Computed values

We ran r2SCAN on Br3 Cd2 Cl5 Cs4 [Pm, No. 6] and found that its energy of formation is -1.81 eV/atom.
We ran r2SCAN+rVV10 on As2 K3 Sb4 Zn6 [I4/mmm, No. 139] and found that its energy of formation is -0.36 eV/atom.